Simulation summary

formula & symmetry & case & method & remark & result \\
\hline
a-InGaZnO4 (cooling rate 270 K/ps) & - & Zn atom (bonded to 5 O; 3.39 Å from the defect) at an O vacancy holding one H (charge +1; as H on metal; the missing O was bonded to 2 In, 1 Ga and 1 Zn; nearest metals Ga at 1.8 Å, Zn at 2.2 Å, In at 2.6 Å, In at 2.8 Å and Ga at 3.3 Å) & HSE06 on r2SCAN geometries & such values missed their lab check; a learned potential made the glass & nuclear quadrupole coupling constant C_Q of ⁶⁷Zn 12.6 MHz \\
breaking of the Si-Ge bond in a cluster model of SiGe, SiH(GeH3)(SiH3)-GeH3, on reaction with OH⁻ in the aqueous phase & - & 3 further explicit waters, etchant at 1 mol/L, direct path with no adduct & LC-ωPBE-D3(BJ)/SMD//B3LYP-D4 & this method missed its lab check & Gibbs free energy of the reactant complex relative to the separated reactants at 25 °C 29.1 kJ mol⁻¹; TS1 Gibbs energy at 25 °C referenced to the separated reactants (silicon–oxygen bond formation, silicon–germanium bond cleavage and hydrogen transfer) 74.5 kJ mol⁻¹; G(intermediate) − G(separated reactants) at 25 °C (bond broken, new group on the center) 46.3 kJ mol⁻¹; Gibbs free energy change from the isolated reactants to the second transition state (hydrogen transfer) at 25 °C 49.4 kJ mol⁻¹; ΔGPC relative to isolated reactants (T = 25 °C) -32.0 kJ mol⁻¹ \\
freestanding (111)-oriented ZrO2 thin film 4 cation layers thick, cut from the ferroelectric orthorhombic Pca2_1 phase & - & polar axis c, with 4 H2O taken up on each face and 1 × (H⁺ taken off on the positive face and H⁺ added on the negative face) per 46 Å² cell & LDA on r2SCAN+rVV10 geometries & not checked against measurements; some molecules are loosely bound and turn easily; sensitive to the arrangement of H & electron potential energy in vacuum outside the positive polar surface minus that outside the negative one 0.79 eV \\
MoTe2 & P21/m & r2SCAN structure, axes b < a < c & HSE06 + Boltzmann transport with a constant mean free path & the same calculation in r2SCAN missed its lab check; without dispersion, so weakly bound layers or chains may lie too far apart; its Fermi surface is small, so slight doping could change this greatly; so anisotropic that a polycrystal's value can lie far from the mean & orientationally averaged weak-field ordinary Hall coefficient at 295 K -82.4 ×10⁻¹⁰ m³/C \\
the reaction TaF5(g) + 13/2 Si2H6(g) → TaSi2(s) + 5/4 SiF4(g) + 39/4 SiH4(g) & - & - & ωB97M(2) with measured sublimation enthalpies and rev-vdW-DF2's formation energy of the solid & the same calculation in ωB97M-V missed its lab check & heat of reaction at 298 K (ΔH) -4.53 eV \\
gaseous trimethoxo(pentamethylcyclopentadienyl)titanium (Ti(C5Me5)(OMe)3) & - & O atom (bonded to C and Ti; one of 3 alike), isolated molecule & r2SCAN on r2SCAN+rVV10 geometries & - & O Bader charge (ground state) -1.15 e; Bader charge of O with the core hole (hole charge included) -0.69 e; CLS_max − CLS_min for O 1s over like atoms (initial state) 0.38 eV \\
amorphous indium zinc oxide with an atomic In:Zn ratio of 1:1 & - & O atom (of a hydroxyl; neighbours In at 2.20 Å (which has 4 O), In at 2.24 Å (6 O), In at 2.27 Å (5 O); H at 1.007 Å; 1.01 Å from the defect) at interstitial H (charge -1; as a hydroxyl; nearest metals Zn at 2.3 Å, In at 2.5 Å, In at 2.6 Å, In at 2.8 Å and In at 2.8 Å) & HSE06 on r2SCAN geometries & such values missed their lab check; a learned potential made the glass; metals trap two of the electrons, and in HSE06 such forms are almost never as stable as charge +1; includes a lasting rearrangement of the glass & oxygen-17 quadrupolar coupling C_Q -4.03 MHz; electric-field-gradient (EFG) asymmetry η 0.56 \\
OH-terminated α-Al2O3(0001) with 15.3 bridging OH nm⁻² & - & band of the symmetric C-H stretch of CH3 bonded to C (2 modes per cell) at the reacting site after the step O-H* + Hf(MeCp)2Me(OMe) → O-Hf(MeCp)2(OMe)* + CH4, 1.4 nm² cell & DFT (PBEsol) & not checked against measurements; the product may have lower forms & integrated IR absorption intensity per cell, polarised along the surface normal 2.0 km/mol \\
α-cristobalite SiO2(101) with 4.9 single Si-OH groups per nm² & - & reaction O-SiH(NMe2)2* + H2O → O-SiH(NMe2)(OH)* + HNMe2 (co-reactant's ligand exchange; following O-H* + SiH(NMe2)3 → O-SiH(NMe2)2* + HNMe2; the grafted Si is bonded to one O of the surface), 1.63 nm² cell & ωB97M-V//r2SCAN+rVV10 with a CCSD(T) cluster correction & r2SCAN+rVV10 missed its lab check on barriers; a higher saddle may lie on the way & energy barrier measured from the adsorbed state 0.97 eV; apparent barrier referenced to separated reactants 0.26 eV \\
amorphous In-Ga-Zn-O (In:Ga:Zn = 1:3:6) & - & O atom (bonded to 2 In, 1 Ga and 1 Zn; 2.57 Å from the defect) at an O vacancy holding one H (charge +1; as H on metal; the missing O was bonded to 2 In, 1 Ga and 1 Zn; nearest metals In at 1.8 Å, Zn at 2.2 Å, Ga at 2.2 Å, In at 2.5 Å and Zn at 3.4 Å) & HSE06 on r2SCAN geometries & such values missed their lab check; a learned potential made the glass; includes a lasting rearrangement of the glass & oxygen-17 quadrupolar coupling C_Q -2.84 MHz \\
a 5-layer stack of BN in Ab Bc Cb Ba Ac stacking & - & sites lettered from the bottom, anions in capitals & rev-vdW-DF2 & not checked against measurements & lattice constant (fixed at the monolayer value) 2.509 angstrom; per-interface interlayer cohesive energy 21.26 meV/Å²; Δφ (electrostatic potential in vacuum, above minus below) 417.8 mV; out-of-plane 2D polarisation (positive upwards) 3.699 pC/m \\
bare Cu(100) & - & reaction HfCl4 → HfCl3* + Cl* at a full inhibitor layer of aniline (bound by aniline → C6H6N* + ½ H2; 3.9 per nm²), 1.01 nm² cell & r2SCAN+rVV10 & the inhibitors move aside, over an unknown barrier & q_Bader of the reacting Cu atom at the transition state 0.11 e; q_Bader of the reacting Hf atom at the transition state 2.43 e; q_Bader of the reacting Cl atom at the transition state -0.62 e \\
Ru(0001) with a top layer of composition Ru0.75Mn0.25 & - & - & RPBE & the added element's arrangement is assumed & workfunction 4.65 eV \\
the reaction Al(EtCp)I2* → Al(EtCp)I* + I* on Al/Co-terminated CoAl(110) & - & - & r2SCAN+rVV10//rev-vdW-DF2 & the same calculation in rev-vdW-DF2 missed its lab check; the barrier may be far too high, as the path may not begin at the reactant's lowest pose; the slab's lower magnetic state isn't used & transition-state energy referenced to the vapor-phase reactant -3.88 eV \\
CN/CoSi2(111) (Si-terminated) & - & - & rev-vdW-DF2 & - & net QTAIM charge on the adsorbate -1.33 e; adsorbate-induced work function change, one adsorbate per 1.12 nm² -0.04 eV; largest harmonic frequency of the adsorbed species 1674 cm^-1 \\
MoOBr(ads) → MoO(ads) + Br(ads) on the Mo(110) surface & - & - & rev-vdW-DF2 & this method puts whole depositions too far uphill & reaction energy with each species adsorbed separately 0.12 eV \\
N dangling bond (backed by two Si) near the interface of Si3N4 on the polar faces of GaN & - & 4.8 Å into the amorphous Si3N4 from interface 2, the N face, (000-1), of GaN against Si3N4, total charge 0, reaction: N-H + H′2 → N-H′ + HH′ & HISS & one path at one site in one model; not checked against measurements & IS energy vs. isolated neutral passivated site + H2(g) 0.57 eV; final-state energy relative to the isolated neutral passivated site and gas-phase H2 0.57 eV \\
wz-Al0.67Sc0.33N with a cation-site Y concentration of 12.5% & - & stress-free, one quasi-random Al26Sc16Y6N48 cell & DFT (r2SCAN) & the same calculation in r2SCAN+rVV10 missed its lab check & electromechanical coupling factor kt² 22.9 % \\
complexation reaction [VO(OH)3] + C2H4O2 → [VO(C2H3O2)(OH)2(H2O)] in water & - & ligand, in any protonation state: acetate & r2SCAN-D4/SMD//B3LYP-D4 with 12 explicit outer waters & not checked against measurements, and ωB97M-V/SMD's mean absolute error on binding constants is 1.8 log units & common logarithm of the reaction equilibrium constant at 25 °C -3.2 \\
wz-GaN with a cation-site Y concentration of 33.3% & - & (0001) film at -1% biaxial strain, one quasi-random Ga32Y16N48 cell, uniform polarization reversal through the layered hexagonal structure & HSE06 on r2SCAN+rVV10 geometries & not checked against measurements & energy barrier for polarization reversal 362.9 meV per formula unit \\
Si & Fd-3m & interstitial Na at the intrinsic stacking fault on (111), charge +1, relative to its lowest site in the bulk & HSE06 on r2SCAN geometries (VASP) & not checked against measurements & segregation energy at a site with 6 silicon neighbours, 1.6 Å from the fault centre -0.713 eV \\
WSi2 & I4/mmm, tetragonal & Cl_i & r2SCAN + defect scattering theory & not checked against measurements; only the initial slope, as a whole at.% may add far less; may not be converged with the cell's size & average residual resistivity per at.% over crystal directions, dilute limit 50.9 μΩ cm per at.%; dilute-limit defect resistivity per at.% for current along a 42.7 μΩ cm per at.%; Δρ0,c per at.% in the dilute limit 67.1 μΩ cm per at.% \\
regular Si-Si bond near the nitrided SiO2/Si(001) interface & - & 1.2 Å into the Si from interface 1, total charge 0, reaction: Si-Si + HF → Si-F + H-Si & r2SCAN+rVV10 & one path at one site in one model; not checked against measurements & ΔE‡ (forward) 1.50 eV; reverse barrier 1.75 eV; energy change of the reaction (products minus reactants) -0.26 eV \\
lone rhodium atom on a free-standing one-layer 1T-ZrS2 membrane with one missing S atom in the top face & - & where it lands from above & r2SCAN+rVV10 & - & Bader charge of Rh -0.47 e; Hirshfeld spin moment of Rh 0.22 μ_B; total spin moment of the cell 1 μ_B; shortest Rh-S distance 2.35 angstrom; shortest Rh-Zr distance 2.67 angstrom \\
Ag & Fm-3m, cubic & one fluorine atom captured by a single vacancy, F next to 12 Ag, including the vacancy's formation, F taken from HF with release of H2 & DFT (r2SCAN) & not checked against measurements; it has a very soft mode at the vacancy, so its vibrations are rough & E_sol (with ZPE) 0.99 eV \\
aqueous [Fe(CH4N2O)(H2O)5]³⁺ & - & octahedral, sextet, ligand bound by 1 carbonyl O; ligand, in any protonation state: urea & ωB97M-V/SMD//B3LYP-D4 with no outer waters & - & intrinsic atomic orbital (IAO) charge of the Fe atom 1.99 e; intrinsic atomic orbital charge on the urea ligand 0.26 e; mean IAO partial charge on the H₂O ligands 0.15 e; max q_IAO(H) 0.457 e; integrated spin density on Fe 4.38 \\
the gas-phase dissociative electron attachment e⁻ + PO(OMe) → P(OMe)⁻ + O & - & - & PBE0-D3(BJ)//ωB97X-D3(BJ) & not checked against measurements & Eth (thermochemical, 0 K) 6.25 eV \\
Ga/Nb co-doped tetragonal ZrO2 (P42/nmc) with 6.25% Ga and 6.25% Nb on the cation sites & - & stress-free, one quasi-random Zr28Ga2Nb2O64 cell & DFT (LDA) & the same calculation in r2SCAN+rVV10 missed its lab check; the cell is held, and may deform if free & orientationally averaged static dielectric constant, clamped cell 44.9; smallest principal static relative permittivity, strain-clamped 19.6; middle eigenvalue of the static dielectric tensor at fixed strain 52.4; highest principal component of the static clamped-strain permittivity 62.6 \\
4H-SiC & P6_3mc, hexagonal & Ir_C, on the 2a site with 4 Si neighbours at a mean 1.89 Å, in the growth that favours it most, with chemical potentials relative to the elements of -0.87 eV for Ir and 0 eV for C & r2SCAN with HSE06 band edges & not converged with the cell's size; not checked against measurements & defect formation energy of the +1 charge state for EF at the valence band edge 3.12 eV; defect formation energy of the -1 charge state for EF at the valence band edge 8.46 eV \\
one cobalt atom on free-standing monolayer 1H-WS2 with oxygen in place of one sulfur of the upper face & - & where it lands from above & r2SCAN+rVV10 & - & Bader charge of Co 0.59 e; Hirshfeld spin moment of Co 1.31 μ_B; total spin moment of the cell 1 μ_B; shortest Co-O distance 2.05 angstrom; shortest Co-S distance 2.10 angstrom; shortest Co-W distance 2.48 angstrom \\
bare TiN(100) & - & full inhibitor layer of dichlorodimethylsilane (bound by SiMe2Cl2 → SiC2H6Cl* + Cl*), 1.78 nm² cell, 1.7 molecules per nm² & RPBE//r2SCAN+rVV10 & r2SCAN+rVV10 missed its lab check on layers' densities and losses; its electronic state is in doubt & reaction energy per molecule, averaged over the layer 0.17 eV; reaction energy for reinstating the most weakly bound molecule in the layer 0.39 eV \\
bare C54-TiSi2(001) & - & surface Ti atom (bonded to 8 Si, and to Cl and Hf of the adsorbate; level with the adsorbate-free surface's top heavy atom; one of 2 alike) beside intact adsorbed HfCl4, coverage 0.64 per nm² & PBEsol ΔSCF on r2SCAN+rVV10 geometries & its lab check passed, but had no case like this; the thin slab distorts; the surface is metastable, as it has a lower form; partly dissociated, with a bond stretched by over 18%; its calibration, in a metal, may not carry over & Ti 2p3/2 core-level binding energy relative to EF (calibrated against one experimental peak) 453.92 eV \\